Formula; Space group; System; Theory; Result
rubidium tetraiodozincate(010) surface; #11; -; r2SCAN; γ_surf 0.09 J/m2
CuBeO2; P42/mmc; -; r2SCAN+U; net spin moment 0.00 μB per atom
Sr5Ag2Bi5; C2/m; interstitial H; r2SCAN+rVV10; "binding energy of a single interstitial H atom 0.10 eV; partial atomic volume of a single added H atom 4.4 Å^3; difference in total cell magnetic moment (with minus without one interstitial H atom) 0.00 μB"
kesterite Ag2Se4SiZn(101) surface; -; -; r2SCAN; γ_surf 0.33 J/m2
Ba2Ir5Pd3Sc8; #139; -; PBEsol; net spin moment 0.00 μB per atom
Fe2Pd5Pt2(001) surface; #12; -; r2SCAN; γ_surf 1.64 J/m2
digallium trisulfide; #44; -; HSE06 with spin-orbit coupling where it matters, averaged at 300 K, over all directions; ⟨m_h*⟩ (HSE06) 1.07 mₑ
InReN2; Imma; -; HSE06; calculated energy band gap 0.00 eV